transition-state theory on RPBE with r²SCAN+rVV10's prefactor gives a lone Ru adatom at a step of Ir(100) whose edge runs along a close-packed row (remark: the same calculation in r2SCAN+rVV10 missed its lab check on barriers; functionals disagree on its spin) a hopping rate per path along the step edge, at its foot, at 25 °C of 0.00059 s⁻¹, a hopping rate per path along the step edge, at its foot, at 100 °C of 0.98 s⁻¹, a hopping rate per path along the step edge, at its foot, at 250 °C of 4600 s⁻¹ and a hopping rate per path along the step edge, at its foot, at 400 °C of 500000 s⁻¹.

transition-state theory on RPBE with PBEsol's prefactor predicts that a single Rh adatom at an A step (with a square microfacet), with Si in every second site of its edge, of Rh(111) (remark: the same calculation in r2SCAN+rVV10 missed its lab check on barriers; the adatom is metastable, as it's lower once it enters or rearranges the surface; the added element's arrangement is assumed) has a hopping rate per path along the step edge, at its foot, at 25 °C of 0.051 s⁻¹, a hopping rate per path along the step edge, at its foot, at 100 °C of 32 s⁻¹, a hopping rate per path along the step edge, at its foot, at 250 °C of 48000 s⁻¹ and a hopping rate per path along the step edge, at its foot, at 400 °C of 2.8e+06 s⁻¹.

transition-state theory on RPBE with r²SCAN+rVV10's prefactor gives an isolated Cu adatom at an Ge-alloyed close-packed step edge on Cu(100) (Ge in alternate edge sites) (remark: the same calculation in r2SCAN+rVV10 missed its lab check on barriers; the added element's arrangement is assumed) a hopping rate per path along the step edge, at its foot, at 25 °C of 1.4e+07 s⁻¹, a hopping rate per path along the step edge, at its foot, at 100 °C of 1.7e+08 s⁻¹, a hopping rate per path along the step edge, at its foot, at 250 °C of 3e+09 s⁻¹ and a hopping rate per path along the step edge, at its foot, at 400 °C of 1.5e+10 s⁻¹.